Q: What does DFT-r2SCAN give for CuAl3 (No. 62)?
A: The average Bader volume of Cu is 25.8 Å³ and the average Bader volume of Al is 11.6 Å³.

Q: What does DFT-r2SCAN give for ScPt4ZnGa2 (No. 123)?
A: The Re ε_r at 633 nm wavelength is -0.83 and the imaginary permittivity ε″ at 633 nm is 15.